Computed values

rhombohedral ordered Cd0.6Mg0.4Se0.4Te0.6 (R3m); MACE-MPA-0+D3(BJ) (machine-learned potential); softest optical mode frequency at q = 0 (negative if unstable) 18.46 cm-1
orthorhombic K2Na2TiTe4 (C222), +2% biaxial strain parallel to (100); HSE; a-axis lattice constant 6.973 Å; unit-cell edge length b 15.02 Å; c 7.441 Å; density ρ 2.909 g/cm^3; average distance from each atom to its closest neighbor 2.941 Å; minimum first-shell distance around Na 3.031 Å
Be4ZrTi (Immm), -1% biaxial strain in the (001) plane; r²SCAN; a-axis lattice constant 3.687 Å; unit-cell edge length b 6.072 Å; c 6.599 Å; density ρ 3.937 g/cm^3; average distance from each atom to its closest neighbor 2.307 Å; minimum first-shell distance around Ti 2.541 Å
tetragonal CuAl3P2Se2 (P-4m2); B3LYP; theoretical minimum vertical band gap 2.539 eV
rhombohedral Zr6Nb (R-3); WC; mean density of states in a window of roughly ±0.2 eV centred on EF 1.425 states/eV per atom
monoclinic AuBS2 (P2_1); AK13; theoretical minimum vertical band gap 1.135 eV
orthorhombic PbGe2S6 (Fdd2); evGW@r2SCAN (remark: doubtful: the result may owe much to the strain of another method's geometry); theoretical band-gap energy 1.5 eV
orthorhombic Cu2MgSiSe2Te2 (Fmm2); PET-OMat-S+D3(BJ) (machine-learned potential); isotropic shear modulus μ (Hill approximation) 20.84 GPa; isotropic Young's modulus in the Voigt–Reuss–Hill (VRH) scheme 55.90 GPa; νH 0.341; polycrystalline longitudinal sound velocity 4.118 km/s; polycrystalline transverse sound velocity 2.022 km/s; θD^el 233.9 K
trigonal CsSrTlCl6 (P312); r²SCAN; ΔEf -1.9 eV atom⁻¹
orthorhombic ordered CdSe0.5Te0.5 (Pmm2); r²SCAN; a-axis lattice constant 4.501 Å; unit-cell edge length b 4.501 Å; c 18.92 Å; density ρ 5.609 g/cm^3; average distance from each atom to its closest neighbor 2.726 Å
hexagonal Mg3Pd2AuGa3 (P-62m); AM05; volume per atom 17 Å³ per atom
Ba2SrS3 (P-3m1); GGA-PBEsol; hole conductivity effective mass (directional harmonic mean) 0.521 m₀; isotropic shear modulus μ (Hill approximation) 28.39 GPa; isotropic Young's modulus in the Voigt–Reuss–Hill (VRH) scheme 71.19 GPa; c11 82.89 GPa; c12 26.18 GPa
orthorhombic La2MnCoSi6 (Amm2), -0.75% biaxial strain parallel to (001); r²SCAN; mean density of states in a window of roughly ±0.2 eV centred on EF 0.407 states/eV per atom; energy relative to the unstrained structure 1.322 meV per atom; mean in-plane stress (negative in compression) -1.643 GPa
tetragonal ordered LiMg0.5Cd0.5Sb (P-4m2); GGA-PBEsol; volume per atom 24 Å³ per atom
tetragonal LaY2Sn (P4/mmm); PET-MAD-S 1.6 (machine-learned potential); softest optical mode frequency at q = 0 (negative if unstable) 84.92 cm-1
trigonal TiMoTaSe6 (P3m1); rVV10; theoretical band-gap energy 0.0 eV